DFT results

Within r²SCAN+D3(BJ), a freestanding sheet of H2 I1 La1 [#166] (1 layer) is found to have a computed minimum direct energy gap of 3.017 eV.